With HSE06 ΔSCF on r2SCAN geometries, we obtain for the nearest metal to an H on metal at interstitial H (charge -1) in amorphous multicomponent oxide with In, Ga and Zn cations in a mole ratio of 2:3:1 (remark: not checked against measurements; a learned potential made the glass; some sites include a lasting rearrangement of the glass; most sites probably have a lower form) a 1σ spread of the Zn 2p core-level binding-energy shift over 6 sites where that atom is Zn of 0.39 eV.